r2SCAN predicts that a Ga atom (bonded to 4 O at 1.82 to 1.85 Å) in amorphous Ga-Zn oxide (Ga:Zn = 5:1) (defect-free, quenched sample 4) (remark: such values missed their lab check; a learned potential made the glass; the sign means little, as η is near 1) has a ⁷¹Ga C_Q of 7.2 MHz and a quadrupolar asymmetry of 0.91.
r2SCAN gives a Ga atom (with a share of the trapped electrons; neighbours O at 1.86, 1.89 and 1.94 Å; nearest metal Ga at 2.48 Å; 1.39 Å from the defect) at an O vacancy with one H 2.1 Å away (charge -1; as H on metal; the missing O was bonded to 2 Ga and 1 Zn; the metals nearest to the vacant site are Ga at 1.4 Å, Ga at 1.4 Å, Zn at 2.1 Å, In at 3.1 Å and Zn at 3.1 Å) in amorphous InGaZnO_x (In/Ga/Zn molar ratio 1/1/2) (remark: such values missed their lab check; a learned potential made the glass; metals trap two of the electrons, and in HSE06 such forms are almost never as stable as charge +1) a ⁷¹Ga C_Q of -20.1 MHz and a quadrupolar asymmetry of 0.28.